DFT results

Q: What does HSE06 give for substitutional F at the O site in amorphous InGaZnO₄ quenched at 3 K/ps (on O site, pre-defect bond distances 1.85 Å to Ga and 2.03/2.07/2.09 Å to Zn) (remark: a learned potential made the glass; not checked against measurements; one site in one model)?
A: The (-1/+1) defect level below the bottom of the conduction band is -0.82 eV.